Simulation summary

a-In–Ga–Zn–O with cation ratio In:Ga:Zn = 3:2:1, O atom (bonded to 3 In and 1 Ga; 3.75 Å from the defect) at interstitial H (charge -1; as H on metal; nearest metals In at 1.8 Å, In at 2.2 Å, Zn at 2.8 Å, In at 3.2 Å and Ga at 3.4 Å)
functional: LAK on r2SCAN geometries
remark: such values missed their lab check; a learned potential made the glass; usually not the lowest form at this charge
quadrupole coupling C_Q of ¹⁷O: 3.21 MHz

anatase (TiO$_{2}$), Mg$_{Ti}$ defect, net spin moment: 1 μB for charge -1, 0 μB for charge -2
functional: HISS
remark: one charge is never the lowest (negative U); such values missed their lab check
vertical emission energy if radiative (electron capture at charge -1): 1.12 eV

protonolysis reaction MoCl$_{3}$I$_{2}$(g) + HI(g) → MoCl$_{2}$I$_{3}$(g) + HCl(g)
functional: transition-state theory with Eckart tunneling on ωB97M-V//ωB97X-D3(BJ)
remark: this method missed its lab check on rates
log10 of the rate constant in cm³ molecule⁻¹ s⁻¹ (100 °C, high-pressure limit): -19.4
log10 of the rate constant in cm³ molecule⁻¹ s⁻¹ (200 °C, high-pressure limit): -18.3
log10 of the rate constant in cm³ molecule⁻¹ s⁻¹ (300 °C, high-pressure limit): -17.5
log10 of the rate constant in cm³ molecule⁻¹ s⁻¹ (400 °C, high-pressure limit): -16.9

RuSi (space group Pm-3m), Ar migration by the interstitial mechanism, at rest Ar takes a site of Si and pushes that atom out
functional: PBEsol on rescaled r2SCAN geometries
remark: not checked against measurements; the small cell strains the interstitial, raising its energy; the small cell strains the saddle, raising its energy
migration barrier for diffusion in three dimensions (without zero-point energy): 1.29 eV
migration barrier for diffusion in three dimensions (with zero-point energy from r2SCAN): 1.27 eV

CoAl (space group Pm$\bar{3}$m), vacancies created by randomly removing Al atoms, 2.8 defects per 100 total sites or 6% of Al sites, initial moments parallel, no phonons, isotropic average, spin-up and spin-down conductivities summed
functional: r2SCAN + Kubo-Greenwood on PBEsol geometries
remark: the extrapolation to zero broadening is over 20% unsure; spin mixing could raise it; this functional tends to overestimate metals' moments
residual resistivity: 32.2 μΩ cm
residual resistivity per defect concentration: 11 μΩ cm per % of sites

monoclinic Ga$_{2}$O$_{3}$, Si$_{Ga}$–C$_{O}$ center, charge 0, spin 1/2, on the Ga site with 4 O at a mean 1.84 Å and the O site with 3 Ga at a mean 1.87 Å, about C1 symmetry, nucleus: Ga with 3 O at 1.86 to 1.91 Å and 1 C at 1.89 Å, 1.89 Å from the atom with the most spin
functional: r2SCAN on HSE06 geometries
remark: the isotropic part lacks core polarization; in a test radical the isotropic part was over 25% off the all-electron value
isotropic ⁶⁹Ga hyperfine coupling a: -188 MHz
axial ⁶⁹Ga hyperfine coupling b (A∥ = a + 2b): 5.93 MHz

the reaction Si2Cl6* → SiCl2SiCl3* + Cl* on Si-terminated Mo3Si(110) precovered with 3.0 PF3 per nm², 1.35 nm² cell
functional: rev-vdW-DF2
remark: this method missed its lab check on clean surfaces' barriers; the layer rearranges into a higher form than its reference, and a lower one may exist
activation barrier from the adsorbed reactant: 0.35 eV

Ta$_{2}$C (space group P$\bar{3}$m1), Re diffusing by the vacancy mechanism, occupying the Ta lattice site, associated with a missing Ta atom
functional: PBEsol on r2SCAN geometries
remark: not checked against measurements; a structure wasn't relaxed in its final electronic state; activation energies built on it missed their lab check
migration barrier (within the (001) plane): 4.11 eV
upper bound on the migration barrier (in all three dimensions): 4.11 eV
top of the highest hop in which the guest moves (above the lowest guest-vacancy pair): 4.11 eV

hexagonal La$_{2}$O$_{3}$, Al$_{La}$–Al$_{La}$ center, charge +1, spin 1/2, about C1 symmetry, nucleus: Al with 4 O at 1.77 to 1.86 Å and 1 Al at 2.65 Å, part of the defect, 5.96 Å from the atom with the most spin
functional: DD-PBE0 on HSE06 geometries
quadrupole coupling eQVzz/h of ²⁷Al: 12.1 MHz
net spin on the atom (in its Voronoi cell): 0.000 electrons

α-quartz GeO2 (space group P3121), Hf migration by the interstitial mechanism, path: the lowest for long-range travel along one line, charge +4
functional: DFT-r2SCAN
remark: not checked against measurements
migration barrier: 1.06 eV

BN (space group F-43m), Sb migration by the interstitial mechanism, path: the lowest for long-range travel, charge +3
functional: DFT-HSE06
remark: depends on the cell's size; a rival form or path lies close; not checked against measurements
migration volume (positive if pressure raises the barrier): 6.2 Å³
slope of the migration barrier with tensile biaxial strain in the (001) plane (minimum over orientations): -606 meV/%
slope of the migration barrier with tensile biaxial strain in the (001) plane (maximum over orientations): 161 meV/%
slope of the migration barrier with tensile strain under uniaxial stress along [110] (minimum over orientations): -422 meV/%
slope of the migration barrier with tensile strain under uniaxial stress along [110] (maximum over orientations): 109 meV/%

prereactive complex in the gas-phase abstraction reaction of F atoms with Al(CH$_{3}$)$_{3}$ forming Al(CH$_{2}$)(CH$_{3}$)$_{2}$ and HF, multiplicity: doublet
functional: ωB97X-D3(BJ)
C-H distance (bond that the reaction breaks): 1.09 Å
C-H Mayer bond order (bond that the reaction breaks): 0.95
F-H distance (bond that the reaction forms): 3.01 Å
F-H Mayer bond order (bond that the reaction forms): 0.00